Computed values

formula  case  theory  remark  mean energy over all O sites, relative to the most stable form found (charge +1) [eV]  standard deviation of the energy over all O sites (charge +1) [eV]
hydrogen interstitial defect in a-In-Si-O, In/Si = 14/1  152-atom sample no. 2  r2SCAN  a learned potential made the glass; not checked against measurements  0.89  0.40